Computed values

chromium monoboride (CrB) (Cmcm) / r²SCAN / σ_abs/V for a small spherical nanoparticle in water at λ = 400–700 nm: 16 μm²/μm³ / σ_abs/V for a small spherical nanoparticle in water at λ = 700–1350 nm: 4.2 μm²/μm³
MoPd₃ (Pmmn) / r²SCAN / σ_abs/V for a small spherical nanoparticle in water at λ = 400–700 nm: 7.5 μm²/μm³ / σ_abs/V for a small spherical nanoparticle in water at λ = 700–1350 nm: 2.7 μm²/μm³
Ca2Mg3Au2Ga (Cm) / r²SCAN / σ_abs/V for a small spherical nanoparticle in water at λ = 400–700 nm: 19 μm²/μm³ / σ_abs/V for a small spherical nanoparticle in water at λ = 700–1350 nm: 5.2 μm²/μm³
Mg₂Pd₂Ga (C2/c) / r²SCAN / σ_abs/V for a small spherical nanoparticle in water at λ = 400–700 nm: 20 μm²/μm³ / σ_abs/V for a small spherical nanoparticle in water at λ = 700–1350 nm: 4.3 μm²/μm³
Pd₈AuGa₂ (Immm) / r²SCAN / σ_abs/V for a small spherical nanoparticle in water at λ = 400–700 nm: 18 μm²/μm³ / σ_abs/V for a small spherical nanoparticle in water at λ = 700–1350 nm: 4.3 μm²/μm³
Cu₅Zn₅Ga₂ (R3̄m) / r²SCAN / σ_abs/V for a small spherical nanoparticle in water at λ = 400–700 nm: 13 μm²/μm³ / σ_abs/V for a small spherical nanoparticle in water at λ = 700–1350 nm: 4.3 μm²/μm³
PdIn2 (I4/mcm) / r²SCAN / σ_abs/V for a small spherical nanoparticle in water at λ = 400–700 nm: 17 μm²/μm³ / σ_abs/V for a small spherical nanoparticle in water at λ = 700–1350 nm: 2.9 μm²/μm³
Sc₆Ag₅Au (Cmmm) / r²SCAN / σ_abs/V for a small spherical nanoparticle in water at λ = 400–700 nm: 27 μm²/μm³ / σ_abs/V for a small spherical nanoparticle in water at λ = 700–1350 nm: 10 μm²/μm³
RhPtZnGa (F-43m) / r²SCAN / σ_abs/V for a small spherical nanoparticle in water at λ = 400–700 nm: 19 μm²/μm³ / σ_abs/V for a small spherical nanoparticle in water at λ = 700–1350 nm: 7.6 μm²/μm³
SrRhPdGe₂ (P4/nmm) / r²SCAN / σ_abs/V for a small spherical nanoparticle in water at λ = 400–700 nm: 26 μm²/μm³ / σ_abs/V for a small spherical nanoparticle in water at λ = 700–1350 nm: 5.2 μm²/μm³
PrCr₂Si₂C (P4/mmm) / r²SCAN / σ_abs/V for a small spherical nanoparticle in water at λ = 400–700 nm: 13 μm²/μm³ / σ_abs/V for a small spherical nanoparticle in water at λ = 700–1350 nm: 5.6 μm²/μm³
Th6TcPb2 (P-62m) / r²SCAN / σ_abs/V for a small spherical nanoparticle in water at λ = 400–700 nm: 14 μm²/μm³ / σ_abs/V for a small spherical nanoparticle in water at λ = 700–1350 nm: 3.4 μm²/μm³